{"compound": "gas-phase dissociative electron attachment e⁻ + NiCl2(NCMe) → NiCl(NCMe) + Cl⁻", "system": "NCMe: acetonitrile", "method": "r2SCAN-D4//ωB97X-D3(BJ)", "remark": "not checked against measurements", "thermochemical threshold at 0 K [eV]": -0.42}
{"compound": "P/N co-substituted anatase TiO2 with 2 P on the Ti sublattice and 2 N on the O sublattice per 8 f.u.", "system": "lowest-energy configuration found, zero stress, space group P21, axes of the ideal anatase cell with a ≤ b", "method": "PBEsol", "remark": "not checked against measurements; includes local shifts around the defects", "avg. Ti polar shift ∥ a [Å]": 0.019, "polar displacement parallel to b averaged over titanium sites [Å]": 0.019, "mean polar off-centring of titanium along the c axis [Å]": 0.000, "ionic polarisation using formal charges [μC/cm2]": 22.3}
{"compound": "reaction MoHCp(CO)3* → MoH(CO)3* + (Cp)* on Mo(110)", "method": "rev-vdW-DF2", "remark": "this method puts whole depositions too far uphill", "ΔEr (each adsorbed species calculated separately) [eV]": -0.20}
{"compound": "AsB", "space_group": "F-43m", "system": "slip by 1/2[1-10] on the (111) plane, shuffle plane, 3% compression along the slip-plane normal, work done against that constant stress included", "method": "r2SCAN", "magnitude of the slip vector [Å]": 3.383}
{"compound": "amorphous mixed oxide of indium, gallium and zinc in the atomic proportions 1:1:2", "system": "O atom (bonded to 2 In and 1 Ga; 3.17 Å from the defect) at interstitial H (charge -1; as H on metal; nearest metals Zn at 1.7 Å, In at 1.9 Å, Zn at 2.3 Å, Zn at 2.9 Å and Ga at 3.1 Å)", "method": "r2SCAN", "remark": "such values missed their lab check; a learned potential made the glass; usually not the lowest form at this charge; includes a lasting rearrangement of the glass", "¹⁷O QCC (C_Q) [MHz]": 4.04, "η (EFG)": 0.54}
{"compound": "aqueous-phase scission of the silicon–nitrogen bond in Si(CH2SiH3)(OH)2-NHSiH3 (a molecular model for SiCN) by H3PO4", "system": "extra explicit waters: 3, etchant: 1 M, mechanism: associative", "method": "PBE0-D3(BJ)/SMD//B3LYP-D4", "remark": "this method missed its lab check; the change with temperature is unreliable; ωB97M-V's Si-N barriers are far below those from measured etch rates", "decadic logarithm of the Eyring–Polanyi rate per bond in s⁻¹ at 80 °C with etchant at 1 mol dm⁻³": 5.5, "decadic logarithm of the Eyring–Polanyi rate per bond in s⁻¹ at 160 °C with etchant at 1 mol dm⁻³": 4.8}
{"compound": "m-HfO2(-111) fluorinated to 18.3 F per nm²", "system": "ligand transfer F* + SiCl4 → Cl* + SiFCl3, which hands Cl to a top Hf atom (originally bonded to 5 F and 3 O), surface unit cell of 1.31 nm²", "method": "rev-vdW-DF2//r2SCAN+rVV10", "remark": "r2SCAN+rVV10 missed its lab check on barriers; the starting site has a lower form; the surface is metastable, as it has a lower form", "ΔE‡ relative to the adsorbed state [eV]": 1.16, "saddle-point energy relative to the separated reactants [eV]": 0.81, "reverse activation energy from the adsorbed products [eV]": 0.73}
{"compound": "gas-phase dissociative electron attachment e⁻ + Ge(OH)(hfac) → Ge(OH) + hfac⁻", "system": "hfac: hexafluoroacetylacetonato", "method": "B2GP-PLYP-D3(BJ)//ωB97X-D3(BJ)", "remark": "not checked against measurements", "thermochemical threshold at 0 K [eV]": 0.25}
{"compound": "single Sn adatom on a free-standing h-BN monolayer containing a single B vacancy", "method": "rev-vdW-DF2 on r2SCAN+rVV10 geometries", "remark": "the same calculation in r2SCAN+rVV10 missed its lab check; the path didn't fully converge", "ΔETS for atom permeation, referenced to the gas-phase atom [eV]": -3.77, "energy relative to an adatom on the pristine sheet at the transition state for passing through [eV]": -3.26}
{"compound": "amorphous In-Ga oxide (In:Ga = 1:2)", "system": "O vacancy (charge +1; the missing O was bonded to 2 In and 1 Ga; nearest metals Ga at 1.9 Å, In at 2.1 Å, In at 2.4 Å, Ga at 3.0 Å and Ga at 3.4 Å)", "method": "r2SCAN", "remark": "not checked against measurements; a learned potential made the glass; this form is never the stable one in HSE06", "standard deviation of the full EPR spectrum due to In, Ga and H hyperfine splittings [mT]": 204.3, "residual In, Ga and H hyperfine-induced ESR width without the dominant nucleus (SD of the full spectrum about its centre) [mT]": 41.4, "spin participation number divided by the number of atoms in the cell (N ≈ 180)": 0.052}
{"compound": "4H-SiC(0001), with one H on each top Si atom, after adsorbing 1.0 HCl per nm²", "system": "0.98 nm² cell", "method": "r2SCAN+rVV10", "remark": "a rebuilt layer, which a real surface needn't reach; on the hexagonally stacked one of this polytype's two terraces", "average Bader charge on added Cl atoms coordinated to 1 Si [e]": -0.78, "average Cl-Si distance for added Cl with 1 bonded Si neighbors [Å]": 2.081}
{"compound": "He + I system (two neutral atoms in free space)", "system": "lowest electronic state found, classical scattering, repulsive part of the potential, vs. center-of-mass energy", "method": "scalar-relativistic MP2", "remark": "not checked against measurements", "diffusion cross-section Q⁽¹⁾ at E = 100 eV [Å²]": 1.90, "diffusion cross-section Q⁽¹⁾ at E = 300 eV [Å²]": 0.956, "diffusion cross-section Q⁽¹⁾ at E = 1000 eV [Å²]": 0.378, "diffusion cross-section Q⁽¹⁾ at E = 3000 eV [Å²]": 0.141}
{"compound": "Pt(111), with a quarter layer of O in fcc hollows (2×2)", "system": "band of the symmetric Pt-O stretch of O bonded to three Pt (4 modes per cell), 1.1 nm² supercell", "method": "PBEsol", "remark": "not checked against measurements", "surface-normal component of the infrared intensity per cell [km/mol]": 10}
{"compound": "excess Be atom in non-crystalline SiO2", "system": "defect charge 0, ensemble average over cells", "method": "r2SCAN", "remark": "not checked against measurements; a learned potential made the glass; an electronic state is unsure; a lower path may be missing", "diffusion barrier for 10 Å of travel starting at the global-minimum site [eV]": 3.89}
{"compound": "adsorbed CH3NCH2 on Al-terminated θ-CuAl2(001)", "method": "RPBE//rev-vdW-DF2", "remark": "the same calculation in rev-vdW-DF2 missed its lab check", "Ead (negative = bound) [eV]": -1.57, "formation energy taking CH4(g), NH3(g) and H2(g) as reference states [eV]": 1.75}
{"compound": "CH2* → CH* + H* on Co(0001)", "method": "RPBE//rev-vdW-DF2", "remark": "not checked against measurements", "ΔEr (each adsorbed species calculated separately) [eV]": -0.31}